Computed values

ordered Ba0.5Sr0.5Ge [Pmc21], (010) face, t_film = 18.8 Å by DFT-HSE06 => calculated band gap 0.00 eV
CdMgGe [F-43m] by PET-OMat-S (machine-learned potential) => volume 22.8 Å³/atom